First-principles data

r2SCAN run on Cs2LiAlF6 in P-3m1, No. 164 finished: density = 4.16 g/cm³, energy above competing phases = -15 meV/atom, cohesive energy = 4.64 eV/atom
r2SCAN+rVV10 run on RaPdPb in P213, No. 198 finished: density = 9.13 g/cm³, cohesive energy = 3.68 eV/atom, states at Fermi level = 0.21 per eV per atom
r2SCAN+rVV10 run on Ca4Pd3H9 in Immm, No. 71 finished: density = 4.40 g/cm³, energy above competing phases = 14 meV/atom, cohesive energy = 3.32 eV/atom, states at Fermi level = 0.17 per eV per atom
r2SCAN run on YGe3 in Cmcm finished: density = 6.15 g/cm³, energy above competing phases = 46 meV/atom, states at Fermi level = 0.28 per eV per atom
r2SCAN run on YMgSnH in P-6m2, No. 187 finished: density = 5.02 g/cm³, energy above competing phases = 133 meV/atom, cohesive energy = 3.34 eV/atom
r2SCAN run on Rh6In2Sn3B2 in P-62m, No. 189 finished: density = 9.64 g/cm³, energy above competing phases = 13 meV/atom, cohesive energy = 5.05 eV/atom, states at Fermi level = 0.29 per eV per atom
r2SCAN run on LiIrAs2 in Pnnm, No. 58 finished: density = 9.48 g/cm³, cohesive energy = 4.14 eV/atom
r2SCAN run on RbTaMoO6 in C2, No. 5 finished: density = 5.42 g/cm³, energy above competing phases = -5 meV/atom, cohesive energy = 6.07 eV/atom
r2SCAN run on wurtzite ZnSe finished: density = 5.26 g/cm³, energy above competing phases = -523 meV/atom, cohesive energy = 2.85 eV/atom; vs expt.: density 5.26 g/cm³ (wurtzite, 300 K); ZnSe (F-43m): cohesive energy 124.5 kcal/mol
PBEsol run on NaLi2PdAg2 in P4/mmm, No. 123 finished: density = 6.23 g/cm³, states at Fermi level = 0.26 per eV per atom
r2SCAN run on NaPb3 in Pm-3m finished: density = 9.13 g/cm³, energy above competing phases = -11 meV/atom, cohesive energy = 2.54 eV/atom, states at Fermi level = 0.63 per eV per atom
r2SCAN run on BaPt2Ga2 in P21/c, No. 14 finished: density = 9.67 g/cm³, energy above competing phases = -57 meV/atom, cohesive energy = 4.74 eV/atom, states at Fermi level = 0.38 per eV per atom
r2SCAN run on PbLaBS4 in P21 finished: density = 5.09 g/cm³, cohesive energy = 4.80 eV/atom
LDA run on ScRu2In in Fm-3m, No. 225 finished: density = 9.61 g/cm³, states at Fermi level = 1.39 per eV per atom
r2SCAN+rVV10 run on AgMgScI6 in R3, No. 146 finished: density = 4.97 g/cm³, energy above competing phases = 10 meV/atom, cohesive energy = 3.06 eV/atom
r2SCAN+rVV10 run on SnGeO3 in R-3, No. 148 finished: density = 5.44 g/cm³, energy above competing phases = 22 meV/atom, cohesive energy = 4.94 eV/atom
r2SCAN run on BaRe2O8 in I-4, No. 82 finished: density = 5.22 g/cm³, energy above competing phases = 22 meV/atom, cohesive energy = 5.81 eV/atom; vs expt.: BaRe2O8 (phase not stated): density 5.91 g/cm³
r2SCAN+rVV10 run on Cs2CdPb4 in C2, No. 5 finished: density = 6.06 g/cm³, cohesive energy = 2.37 eV/atom
r2SCAN run on Sc5Al3 in P63/mcm, No. 193 finished: density = 2.89 g/cm³, energy above competing phases = 66 meV/atom, cohesive energy = 4.20 eV/atom, states at Fermi level = 1.23 per eV per atom
r2SCAN+rVV10 run on K2BrCl5 in C2/m, No. 12 finished: density = 2.43 g/cm³, energy above competing phases = 37 meV/atom, cohesive energy = 2.47 eV/atom
r2SCAN+rVV10 run on Li5SbO5 in C2/m, No. 12 finished: density = 3.97 g/cm³, energy above competing phases = 79 meV/atom, cohesive energy = 4.28 eV/atom
r2SCAN+rVV10 run on Cs3NiH4F in P4/mmm, No. 123 finished: density = 4.22 g/cm³, energy above competing phases = 22 meV/atom, cohesive energy = 2.78 eV/atom
r2SCAN+rVV10 run on Na2CuAs in Cmcm, No. 63 finished: density = 3.76 g/cm³, energy above competing phases = -28 meV/atom, cohesive energy = 2.81 eV/atom
r2SCAN run on ReAl in P4/nmm, No. 129 finished: density = 12.55 g/cm³, energy above competing phases = -25 meV/atom, cohesive energy = 5.93 eV/atom, states at Fermi level = 0.15 per eV per atom